DFT results

Formula	Symmetry	System	Functional	Remark	Result
hexagonal ZnAuLa2Si2	P-6m2, no. 187	(11-20) surface plane, slab thickness = 10.6 Å	r²SCAN	-	surface energy 1.28 J/m2
Cs2IrPdO6	P-3m1	neutral Cs interstitial, 30-atom cell	r²SCAN+D3(BJ)	not the ground state	net spin moment of the cell 8 μB; largest spin moment on one atom 1.216 μB
monoclinic AlFrPo2	C2/c, no. 15	-	HSE12	-	calculated band gap 2.36 eV
Pd2V	-	(100)-cut slab, ca. 12 Å thick, outermost palladium exchanged for copper	GGA-PBEsol	-	mean distance to the nearest neighbour 2.535 Å; height between the outermost atoms 10.51 Å; distance from a replaced site to the nearest atom of the rest of the film 2.562 Å
h-Al2Ti	-	point defect Sb(Al) (site 1 of 3), site fraction 1/24	GGA-PBEsol	-	density of states within about 0.4 eV of the Fermi level 0.478 states/eV per atom
tetragonal RuYSi	P4/nmm, no. 129	(1 0 0) surface plane, slab thickness = 10.4 Å	r²SCAN	-	work function 3.66 eV
trigonal In2Ti6N	P-3m1, no. 164	point defect O(i)^0, simulation box of 27 atoms	r²SCAN	-	density of states within about 0.4 eV of the Fermi level 0.961 states/eV per atom
La2Ir3RhSi4	P-4m2	neutral Ir-on-Rh antisite, 40-atom cell, from the pure elements	SCAN+rVV10	doubtful: it includes the strain energy of another functional's geometry	formation energy 0.13 eV